Simulation summary

According to DD-PBE0 on HSE06 geometries, a pair made of a substitutional N impurity at the O site and a substitutional Li impurity at the Ga site in monoclinic gallium sesquioxide (charge +1, spin 1, on the Ga site with 4 O at a mean 1.84 Å and the O site with 3 Ga at a mean 1.91 Å, about C1 symmetry, nucleus: Ga with 4 O at 1.83 to 1.85 Å, 3.99 Å from the atom with the most spin) (remark: the isotropic part lacks core polarization) has a gallium-69 contact hyperfine constant of 4.88 MHz and an anisotropic part (A∥ − a_iso)/2 of the ⁶⁹Ga hyperfine interaction of 0.69 MHz.

According to PBEsol on HSE06 geometries, a pair made of Be in an interstitial position and a substitutional Mn impurity at the Ga site in hexagonal gallium mononitride (charge +1, spin 5/2, about Cs symmetry, nucleus: Ga with 4 N at 1.91 to 1.97 Å, 3.21 Å from the atom with the most spin) (remark: the isotropic part lacks core polarization) has a gallium-69 contact hyperfine constant of 18.2 MHz and an anisotropic part (A∥ − a_iso)/2 of the ⁶⁹Ga hyperfine interaction of 1.05 MHz.

At the HSE06 level, N on As's site next to Si on Ga's site in zinc-blende GaAs (F-43m) (charge 0, spin 1/2, about Cs symmetry, nucleus: Ga with 1 N at 2.16 Å and 3 As at 2.50 to 2.51 Å, 3.34 Å from the atom with the most spin, mean of 2 alike) (remark: this charge is never the stable one; probably depends on the cell's size; the isotropic part lacks core polarization) shows a gallium-69 contact hyperfine constant of 582 MHz and an anisotropic part (A∥ − a_iso)/2 of the ⁶⁹Ga hyperfine interaction of 7.24 MHz.